DFT results

Task: estimate the GGA-PBEsol result for InCoIrLu (F$\bar{4}$3m).
Answer: volume 16.4 Å³/atom

Q: What does GGA-PBEsol give for AlIn$_{5}$N$_{6}$ (Pmm2)?
A: The volume is 14.5 Å³/atom.

Q: What does EAM (force field) give for Ta2FeMo2Ni (C2/m)?
A: The volume is 15.2 Å³/atom.

Task: estimate the r²SCAN result for cristobalite-type aluminum phosphate (I$\bar{4}$) (biaxially strained by -3% in the (001) plane).
Answer: theoretical band gap 6.63 eV
In experiments on unstrained AlPO4 (phase not stated), the optical gap is 8.1 eV.